{"formula": "ordered Mg0.375Hg0.125Zn0.5Te", "sg": "P3m1, no. 156", "case": "neutral Zn antisite on the Mg site (site 2 of 3), 48-site supercell", "xc": "DFT-HSE06", "calculated widest gap in the density of states around E_F [eV]": 1.437, "calculated E_gap (HOMO-LUMO) [eV]": 1.437}
{"formula": "LaAuAsH", "sg": "P3m1", "case": "(11-20) surface, 13.0 Å film", "xc": "PBEsol+D3(BJ)", "remark": "doubtful: the gap is so narrow that the bands may be crossed or inverted", "calculated VBM–CBM gap [eV]": 0.10}
{"formula": "Cd3ZnS3Se", "sg": "Cm", "case": "(010) surface, 10.2 Å film", "xc": "DFT-HSE06", "avg. NN distance r_NN [Å]": 2.431, "film thickness measured between the outermost atomic centers [Å]": 8.822, "shortest interatomic contact [Å]": 2.268}
{"formula": "Ba2AuAg3Sn4", "sg": "P-4m2", "case": "neutral Ag vacancy (5-fold site), 30-atom cell", "xc": "DFT-PBEsol", "remark": "doubtful: it relaxed to a cell whose proportions differ from the given one's by over 8%", "near-Fermi-level density of states (DOS, window half-width ≈ 0.4 eV) [states/eV per atom]": 0.503}
{"formula": "UNi3Pt2", "sg": "Imm2, no. 44", "xc": "MACE-MPA-0 (machine-learned potential)", "max. Γ phonon freq. (computed cell) [1/cm]": 299.3, "energy relative to the composition-weighted average of UPt5 and UNi5 in their F-43m forms [meV per atom]": -6.794}
{"formula": "AgBO2", "sg": "I-42d, no. 122", "case": "(110) slab, 4.9-Å-thick slab", "xc": "DFT-HSE06", "surface energy σ [J/m2]": 0.03}
{"formula": "rock-salt ScSe", "sg": "Fm-3m, no. 225", "case": "vanadium incorporated on the Sc sublattice, 1 out of 16", "xc": "DFT-r2SCAN", "near-Fermi-level density of states (DOS, window half-width ≈ 0.4 eV) [states/eV per atom]": 0.592, "spin polarization near the Fermi level [%]": 2.94, "net μ_spin per cell [μ_B]": 2.876, "largest on-site spin moment [μ_B]": 2.619}
{"formula": "Co3AuSb12", "sg": "R-3, no. 148", "case": "neutral Co monovacancy, 32-site supercell", "xc": "DFT-r2SCAN", "near-Fermi-level density of states (DOS, window half-width ≈ 0.4 eV) [states/eV per atom]": 0.366}
{"formula": "CaPt2Ga2", "sg": "I4/mmm, no. 139", "xc": "PET-OMat-S (machine-learned potential)", "formation energy from the elements [eV/atom]": -0.83}
{"formula": "ordered Cd0.2Hg0.8Se0.2Te0.8", "sg": "Imm2, no. 44", "case": "(100) slab, 9.1-Å-thick slab", "xc": "mBEEF", "VBM depth below vacuum [eV]": 5.38}
{"formula": "ScV4Ru5", "sg": "P4/mmm, no. 123", "case": "(110) slab, 8.5-Å-thick slab", "xc": "DFT-HSE06", "workfunction [eV]": 4.59}
{"formula": "Sc4CBi2", "sg": "I4/mmm, no. 139", "xc": "DFT-r2SCAN", "cell parameter a [Å]": 4.512, "length of lattice vector c [Å]": 15.07, "mass density [g/cm3]": 6.602, "avg. NN distance r_NN [Å]": 2.484, "Bi–neighbour distance averaged over the 9 closest atoms [Å]": 3.166}